RbAcTiO4 (space group #11) by r²SCAN shifted to the HSE06 gap -> direct absorption edge (α = 1 μm⁻¹) 5.69 eV, theoretical absorption onset relative to the band gap 0.61 eV, direct absorption edge (α = 10 μm⁻¹) 6.09 eV, direct optical absorption coefficient α at λ = 589 nm 0.00 per μm, ideal solar conversion efficiency of a 0.5 micron thick PV cell without phonon-assisted absorption 0.0 %
C15H13BrN2O (space group #4) by r²SCAN+rVV10 shifted to the HSE06 gap -> direct absorption edge (α = 1 μm⁻¹) 4.29 eV, theoretical absorption onset relative to the band gap 0.09 eV, direct absorption edge (α = 10 μm⁻¹) 4.29 eV, direct optical absorption coefficient α at λ = 589 nm 0.00 per μm, ideal solar conversion efficiency of a 0.5 micron thick PV cell without phonon-assisted absorption 0.0 %